First-principles data

surface-hydroxylated bixbyite-structured In2O3(111) bearing 3.4 bridge-bonded OH per nm², surface In atom (bonded to 5 O, and to O of the adsorbate; 1.4 Å below the adsorbate-free surface's top heavy atom) beside reacted acetylacetone (enol) (split into C5H7O2 (on In) and H (on O)), coverage 0.56 per nm² / r2SCAN ΔSCF on r2SCAN+rVV10 geometries (remark: other products may be lower) / In 3d5/2 core-level shift with respect to the substrate line: 0.12 eV / In 3d5/2 CLS in the initial-state approximation, relative to the substrate peak: 0.05 eV / final-state contribution to the In 3d5/2 core-level shift relative to the substrate peak: 0.07 eV